Simulation summary

| Compound | Symmetry | Case | Theory | Remark | Mean electron effective mass [electron masses] |
|---|---|---|---|---|---|
| TiSn$_2$SiO$_8$ | P3m1 | - | WC | - | 0.73 |
| InGaAlP3 | P3m1 | - | PBE | - | 0.12 |
| Ca$_{12}$N$_4$AsP$_3$ | Pm | - | rev-vdW-DF2 | - | 0.44 |
| ordered SnGeTe$_{0.5}$S$_{2.5}$ | P2$_1$ | - | rVV10 | - | 0.90 |
| Janus SnSSe | - | nanosheet, 1 layer thick | PBE+D3(BJ) | - | 0.34 |
| ordered Sc$_{0.6}$In$_{0.2}$Ga$_{0.2}$N | R3m | - | r2SCAN | - | 0.56 |
| W2Mo2S7Se | Pm | - | r2SCAN | doubtful | 0.58 |
| thallium tantalum selenide | I-43m | - | PBE | - | 1.01 |
| ordered Cs$_{0.5}$Rb$_{0.5}$TlBi$_2$O$_4$ | C2 | - | PBEsol | - | 0.70 |
| K8Ag2Au2BiSb3 | Cm | - | PBE | - | 0.40 |
| Ga4TeSeS2 | Cm | sheet, 1 layer | r2SCAN+D3(BJ) | doubtful | 0.21 |
| CdMgZn2O4 | Pm | - | PBEsol | - | 0.16 |
| Na2Ba6BiSbO12 | R-3 | - | PBE | - | 0.75 |
| LaYTa2O8 | P1 | - | r2SCAN | - | 1.26 |
| rubidium zinc bromide (RbZnBr$_3$) | P6$_3$/mmc | - | RPBE | - | 0.35 |
| ordered Ba$_{0.5}$Sr$_{0.5}$Te$_2$O$_6$ | Amm2 | - | r2SCAN | - | 1.13 |
| ordered CuIn$_{0.5}$Al$_{0.5}$O$_2$ | P-3m1 | - | r2SCAN | - | 0.55 |
| CdInAlO4 | R3m | - | PBEsol | - | 0.21 |
| lanthanum yttrium niobium oxide (LaY$_5$Nb$_2$O$_{14}$) | C2/m | - | r2SCAN | doubtful | 1.84 |
| Sc2In2AlN5 | Imm2 | - | LDA | doubtful | 0.19 |
| In$_6$Se$_5$S | Cm | nanosheet, 2L | PBE+D3(BJ) | - | 0.16 |
| cesium chlorostannate | I4/mmm | - | PBEsol | - | 0.55 |
| ordered W$_{0.5}$Mo$_{0.5}$O$_3$ | Pm | - | PBE | doubtful | 0.75 |
| ordered In$_{0.5}$Ga$_{0.25}$Al$_{0.25}$P | Pm | - | LDA | - | 0.12 |
| 2H-molybdenum(IV) telluride | - | nanosheet, 3L | r2SCAN+rVV10 | - | 0.53 |
| K2As2SnS6 | P-3 | - | r2SCAN | - | 0.57 |
| ScIn2Ga3N6 | Cm | - | SCAN | - | 0.16 |
| ordered Ga$_{0.25}$Al$_{0.75}$Sb$_{0.5}$As$_{0.5}$ | Pm | - | WC | - | 0.07 |
| SnSiGeN$_4$ | Pm | - | PBEsol | - | 0.28 |
| ordered GeSn$_{1.5}$Si$_{0.5}$N$_4$ | C2 | - | LDA | - | 0.21 |
| Sb$_7$AsS$_{12}$ | Pm | - | GLLB-SC | - | 0.47 |
| SnSi$_2$C$_3$ | Imm2 | - | LDA | - | 0.29 |